* cubic ordered Mg₀.₂₅Zn₀.₇₅Se (P-43m), point defect La_{Zn}, an ordered alloy: r2SCAN with HSE06 band edges (remark: this method missed its lab check) most positive stable charge state 1 e, lower limit of the stable charge states 0.00 e
* tetragonal ordered In₀.₅Al₀.₅P (P-4m2), point defect Cr_{Al}: DFT-HSE06 (remark: this method missed its lab check) most positive stable charge state 1 e